Simulation summary

r2SCAN meta-GGA predicts that MnFeB2 (#31) has a states at the Fermi level of 0.42 per eV per atom.
r²SCAN+rVV10 gives Ba2RhAg (#160) a states at the Fermi level of 0.27 per eV per atom.
r2SCAN meta-GGA predicts that Fe2HfSb (Fm-3m) has a states at the Fermi level of 0.29 per eV per atom.
r2SCAN meta-GGA gives Dy3Co6Sn5 (#71) a states at the Fermi level of 0.61 per eV per atom.
r2SCAN meta-GGA gives MoPd3Pt12 (#123) a states at the Fermi level of 1.37 per eV per atom.
r2SCAN meta-GGA gives TlCoMnSe3 (#11) a states at the Fermi level of 0.16 per eV per atom.
r2SCAN meta-GGA gives Nb4V2Ge3C3 (#15) a states at the Fermi level of 0.44 per eV per atom.
r2SCAN meta-GGA gives Ti5MnRu6 (#71) a states at the Fermi level of 0.52 per eV per atom.
r2SCAN meta-GGA predicts that WRuIr6 (P4/mmm) has a states at the Fermi level of 0.82 per eV per atom.
r2SCAN meta-GGA gives PdAu4Zn3 (#139) a states at the Fermi level of 0.25 per eV per atom.
r2SCAN meta-GGA predicts that Zr2TaAl (#47) has a states at the Fermi level of 0.76 per eV per atom.
r2SCAN meta-GGA gives IrPdGe2 (#26) a states at the Fermi level of 0.16 per eV per atom.
r2SCAN meta-GGA predicts that YCo4Al (P-6m2) has a states at the Fermi level of 0.60 per eV per atom.
r2SCAN meta-GGA predicts that Mg3Pd2Au (#123) has a states at the Fermi level of 0.33 per eV per atom.
r2SCAN meta-GGA gives Cr2MnC2 (#63) a states at the Fermi level of 0.56 per eV per atom.
r2SCAN meta-GGA predicts that Ni2Nb9S6 (P-62m) has a states at the Fermi level of 0.39 per eV per atom.
r2SCAN meta-GGA gives Ti2Ni2Zn3 (#166) a states at the Fermi level of 0.34 per eV per atom.
r2SCAN meta-GGA gives Ta2V4C3P3 (#15) a states at the Fermi level of 0.43 per eV per atom.
r2SCAN meta-GGA predicts that Ca2IrAl3 (#194) has a states at the Fermi level of 0.46 per eV per atom.
r2SCAN meta-GGA gives Sc4Ge2N (#139) a states at the Fermi level of 0.70 per eV per atom.
r2SCAN meta-GGA gives Cr5Se8 (#12) a states at the Fermi level of 0.20 per eV per atom.
r²SCAN+rVV10 predicts that Sr2GaSbAs (P21/m) has a states at the Fermi level of 0.42 per eV per atom.
r2SCAN meta-GGA predicts that Sr2PdAmO6 (#14) has a states at the Fermi level of 0.037 per eV per atom.
r2SCAN meta-GGA predicts that Sm3Co3Ga (#63) has a states at the Fermi level of 0.67 per eV per atom.